Computed values

- LaAuCu2 (No. 63): DFT (r2SCAN) unit-cell parameter a 4.516 Å, lattice constant b 10.31 Å, cell length c 6.626 Å, ρ 9.972 g/cm^3, nearest-neighbor distance averaged over all atoms 2.668 Å, mean separation ⟨d⟩ between copper and its 5 closest neighbors 2.644 Å